DFT results

According to PBEsol, D019 Fe3Ga has a current weighted mean free path at 300 K of 7.3 nm and a currents spin polarisation towards the majority of 44 %.
At the HSE06 with spin–orbit coupling level, electron carriers in GaF2 in C2/c shows a Seebeck coefficient at 600 K (doping 1e+18 per cm³) of -509 μV/K, a Seebeck coefficient at 600 K (doping 1e+19 per cm³) of -313 μV/K and a Seebeck coefficient at 600 K (doping 1e+20 per cm³) of -135 μV/K.